DFT results

## α-cristobalite SiO₂(101) slab bearing 4.9 single silanols (≡Si-OH) per square nanometer of surface, band of the rock of CH3 bonded to N (mixed with the antisymmetric N-C stretch of CH3 bonded to N; torsion of OH bonded to Si; the 2nd highest in wavenumber of 3 such; 9 modes per cell) at the reacting site after the step Hf-O-H* + Hf(NMe2)4 → Hf-O-Hf(NMe2)3* + HNMe2 (earlier: HfCl4 binds at O-H and loses Cl as HCl, then H2O replaces the grafted group's Cl with OH, releasing HCl (three times)), 1.6 nm² per periodic cell
r²SCAN+rVV10 results
remark: such values missed their lab check in r2SCAN+rVV10; the product may have lower forms
intensity-weighted harmonic frequency ΣI_iω_i/ΣI_i: 1136 cm⁻¹
harmonic wavenumber with deuterium substituted for hydrogen: 936 cm⁻¹